Calculated properties

| Formula | System | Functional | Remark | Activation energy of the defect's diffusivity (charge +2, 100 to 400 °C) [eV] | Log10 of the diffusivity's Arrhenius prefactor in cm²/s (charge +2, 100 to 400 °C) |
|---|---|---|---|---|---|
| an O vacancy in amorphous InGaZnO4 of low density (5.53 g/cm³) | 168-atom sample no. 4 | HISS + transition-state theory with r2SCAN prefactors | a learned potential made the glass; not checked against measurements; corrected for the glass's own relaxation | 1.39 | -0.2 |